compound & space group & system & lab value & functional & remark & result \\
\hline
LiTiPdTl & #216 & - & - & RPA@r2SCAN & - & formation energy -0.35 eV/atom \\
CsAg3Se2 & #164 & - & - & MGGAC & - & hole mass (harmonic mean over directions) 0.631 m_e \\
BaIr2Cu & #160 & -3.6% biaxial strain in the (0001) plane & - & r2SCAN-L & - & volume 21.7 Å³/atom \\
NbW3 & #71 & - & - & HSE & - & computed band gap 0.00 eV \\
zinc-blende Si0.5Ge0.5 & - & +2% biaxial strain in the (110) plane & Si0.5Ge0.5 (alloy, amorphous): optical gap 1.45 eV (film, hydrogenated a-Si,Ge:H, about 50 at.% Ge, glow discharge, Tauc plot) & GGA-PBEsol & - & computed band gap 0.31 eV \\
HInSe2 & R3m & - & - & r²SCAN & - & hole mass (harmonic mean over directions) 0.787 m_e \\
NiRh3Zr8 & #89 & - & - & HSE & - & density of states within about 0.4 eV of the Fermi level 0.913 states/eV per atom; highest zone-centre vibration of the computed cell 228.8 cm⁻¹; energy of mixing from RhZr2 and NiZr2 in the I4/mcm structure 1.189 meV/atom \\
InAlBP3 & #8 & - & - & GGA-PBEsol & - & lattice constant a 12.40 Å; lattice constant b 3.656 Å; lattice constant c 5.408 Å; density 3.693 g/cm³; mean distance to the nearest neighbour 2.143 Å; β of the conventional cell 115.7 ° \\
CsRbLi2Br3Cl & Amm2 & - & - & r²SCAN & - & formation energy -2.01 eV/atom \\
In4Sb3Bi & #215 & - & - & AM05 & without LO-TO splitting & highest zone-center phonon frequency 165 cm-1 \\
HfReSe2Te2 & #187 & - & - & HSE & - & computed band gap 0.00 eV \\
Cu6SeS3 & R3 & - & - & GGA-PBEsol & - & longitudinal speed of sound in a polycrystal 4.420 km/s; transverse speed of sound in a polycrystal 1.899 km/s; elastic Debye temperature 259.3 K \\
RhCuTe4 & #10 & at 4 GPa & - & OFR2 & - & density of states within about 0.2 eV of the Fermi level 0.412 states/eV per atom \\
Ge7Si3 & R3m & +0.8% biaxial strain in the (11-20) plane & - & MACE-MPA-0 (machine-learned potential) & - & lowest optical phonon at the zone centre (negative if imaginary) 52.26 cm⁻¹ \\
Mn3FeRu2Ni3Ga3 & #44 & - & - & HSE & - & volume 13.0 Å³/atom \\
Nb3S5Te & #8 & - & - & mBEEF & doubtful: it includes the strain energy of another functional's geometry & formation energy -0.95 eV/atom \\